DFT results

r2SCAN run on InGaZnO4 in a low-density amorphous state at 5.24 g/cm³, O atom (bonded to 1 In, 1 Ga and 1 Zn; 2.68 Å from the defect) at an O vacancy (charge +2; the missing O was bonded to 1 In and 2 Ga; nearest metals Ga at 1.9 Å, Ga at 2.2 Å, In at 2.7 Å, Ga at 3.2 Å and Zn at 3.5 Å) (remark: such values missed their lab check; a learned potential made the glass) finished: ¹⁷O quadrupolar coupling constant C_Q = 5.34 MHz, EFG asymmetry parameter η = 0.69
LAK on r2SCAN geometries run on non-crystalline Ga-Zn oxide of metal composition Ga:Zn = 5:1, O atom (bonded to 2 Ga and 2 Zn; 3.89 Å from the defect) at an O vacancy holding two H (charge +2; as one H on metal and a hydroxyl; the missing O was bonded to 3 Ga; nearest metals Ga at 1.8 Å, Ga at 1.9 Å, Ga at 2.2 Å, Ga at 3.4 Å and Ga at 3.7 Å) (remark: such values missed their lab check; a learned potential made the glass) finished: ¹⁷O quadrupolar coupling constant C_Q = 3.07 MHz
r2SCAN with semicore states run on In2O3 in the amorphous state, O atom (bonded to 3 In at 2.05 to 2.09 Å) (the lower in coupling of 2 such), non-defective cell, melt-quench realization 2 (remark: such values missed their lab check; a learned potential made the glass) finished: ¹⁷O quadrupolar coupling constant C_Q = 5.26 MHz
r2SCAN run on non-crystalline In-Ga oxide of metal composition In:Ga = 1:1, O atom (bonded to 2 In and 1 Ga; 2.85 Å from the defect) at an O vacancy holding one H (charge -1; as H on metal; the missing O was bonded to 1 In and 2 Ga; nearest metals Ga at 1.9 Å, Ga at 2.0 Å, In at 2.2 Å, In at 3.1 Å and Ga at 3.2 Å) (remark: such values missed their lab check; a learned potential made the glass; it may ionize in a larger cell; metals trap two of the electrons, and in HSE06 such forms are almost never as stable as charge +1) finished: ¹⁷O quadrupolar coupling constant C_Q = 4.91 MHz, EFG asymmetry parameter η = 0.24
LAK on r2SCAN geometries run on amorphous indium gallium zinc oxide with an atomic ratio of In:Ga:Zn = 10:1:1, O atom (bonded to 3 In and 1 Ga; 3.81 Å from the defect) at interstitial H (charge -1; as a hydroxyl; nearest metals Ga at 2.4 Å, In at 2.4 Å, Zn at 2.6 Å, In at 2.8 Å and In at 3.1 Å) (remark: such values missed their lab check; a learned potential made the glass; metals trap two of the electrons, and in HSE06 such forms are almost never as stable as charge +1; includes a lasting rearrangement of the glass) finished: ¹⁷O quadrupolar coupling constant C_Q = -2.12 MHz
HSE06 on r2SCAN geometries run on amorphous indium gallium zinc oxide with an atomic ratio of In:Ga:Zn = 4:1:1, O atom (bonded to 4 In; 2.22 Å from the defect) at an O vacancy (charge 0; the missing O was bonded to 4 In; nearest metals In at 1.7 Å, In at 1.9 Å, In at 2.4 Å, In at 2.7 Å and In at 3.5 Å) (remark: such values missed their lab check; a learned potential made the glass; the sign means little, as η is near 1) finished: ¹⁷O quadrupolar coupling constant C_Q = -1.79 MHz
HSE06 on r2SCAN geometries run on amorphous In-Ga-Zn oxide (In:Ga:Zn = 3:1:1), O atom (bonded to 3 In and 1 Ga at 1.90 to 2.24 Å), defect-free, quenched sample 4 (remark: such values missed their lab check; a learned potential made the glass) finished: ¹⁷O quadrupolar coupling constant C_Q = -1.90 MHz
r2SCAN run on non-crystalline In-Zn oxide of metal composition In:Zn = 2:1, O atom (bonded to 3 In and 1 Zn; 2.67 Å from the defect) at an O vacancy (charge +2; the missing O was bonded to 3 In and 1 Zn; nearest metals Zn at 1.9 Å, In at 2.1 Å, In at 2.4 Å, In at 2.9 Å and In at 3.3 Å) (remark: such values missed their lab check; a learned potential made the glass; includes a lasting rearrangement of the glass) finished: ¹⁷O quadrupolar coupling constant C_Q = -1.93 MHz, EFG asymmetry parameter η = 0.59